First-principles data

Formula	Symmetry	System	Functional	Remark	Highest stable charge state [e]
ordered Ge0.25Si0.75	P-4m2	zinc in an interstitial position (Zn_{i}), ordered phase of the alloy	DD-RSH-CAM	a further charge may be stable; a charge may not be stable; a lower state may be missing; this method missed its lab check	2